DFT results

| Formula | Case | Method | Remark | Co-adsorption energy of both molecules before reaction (negative if bound) [eV] |
|---|---|---|---|---|
| α-cristobalite SiO2(101) with 4.9 single silanols per nm² | etch step (*NH)3SiF + HF(g) + NH3(g) → (*NH)2SiF2 + *NH2 + NH3(g) (HF breaking the Si-N back bond, with NH3 as the proton's relay; NH in place of three of the site's O neighbours), 1.63 nm² cell | HSE06-D3(BJ)//r²SCAN+rVV10 | not checked against measurements; a proton is already shared or passed in the adsorbed state | -1.50 |